Computed values

monoclinic Ag3In(PO4)2 (112) (No. 12), O termination above O, O and O; DFT (r2SCAN); surface energy γ: 0.57 J/m²
tetragonal Ga2SbP (001) (No. 122), half a layer of Ga termination above SbP; DFT (r2SCAN); surface energy γ: 0.92 J/m²
K4MgW3O12 (P-1), (010) surface, ending in O over K; DFT (r2SCAN); surface energy γ: 0.25 J/m²
W3Mo (P4/mmm), (110) surface, ending in half a plane of WMo over 2 W; DFT (r2SCAN); surface energy γ: 3.85 J/m²